At the HISS level, oxygen vacancy (V_O) in amorphous indium gallium tin oxide with In:Ga:Sn = 4:1:1 (mean value over the sites) (remark: a learned potential made the glass; not checked against measurements) shows a lowest single-hop vacancy migration barrier, charge +2 of 0.82 eV.